We ran r²SCAN on Cs4CaF6 (R-3m) and found that its optical dielectric constant is 2.16, its lowest optical phonon frequency is -64 cm^-1 and its maximum phonon frequency ω_max is 394 cm^-1.
When TiGeO4 (I-4m2, No. 119) is calculated with r²SCAN, the optical dielectric constant is 4.86, the frequency of the softest optical mode at the Brillouin-zone center is 195 cm^-1 and the top of the phonon spectrum at Γ with the LO–TO correction applied is 846 cm^-1.
When the thallium silver selenide TlAgSe (Cmce, No. 64) is calculated with r²SCAN, the optical dielectric constant is 12.78.
When MoSBr (F-43m) is calculated with r²SCAN, the optical dielectric constant is 7.54, the frequency of the softest optical mode at the Brillouin-zone center is 109 cm^-1, the top of the phonon spectrum at Γ with the LO–TO correction applied is 467 cm^-1 and the inverse effective dielectric constant (1/ε_∞ − 1/ε_0) is 0.0113.